| Compound | Space group | System | Method | Remark | Isotropic component of the ⁹¹Zr hyperfine tensor [MHz] |
|---|---|---|---|---|---|
| monoclinic ZrO2 | P21/c | Nb on Zr's site next to interstitial F, charge -1, spin 1/2, about C1 symmetry, nucleus: Zr with 7 O at 2.04 to 2.30 Å, 3.8 Å from the atom with the most spin | HSE06 hybrid DFT | hardly checked against measurements for such a metal; the isotropic part is numerically unsure by about 3 MHz; the isotropic part lacks core polarization | -6.92 |